First-principles data

| formula | space group | system | method | remark | result |
|---|---|---|---|---|---|
| TaBa$_{2}$Li$_{3}$N$_{4}$ | C2/c, #15 | - | r2SCAN+rVV10 | - | elongation of the equilibrium morphology 1.04; particle flatness (Wulff model) 1.319; Wulff area fraction of the main facet family 29 %; weighted surface energy of the Wulff shape 0.96 J/m2; E$_{form}$ (5 nm NP) -0.953 eV per atom; Wadell sphericity of the Wulff polyhedron 0.91 |
| GaInZnS$_{4}$ | I-4, #82 | (101) surface | r2SCAN+rVV10 | may be polar | specific surface energy 0.70 J/m2 |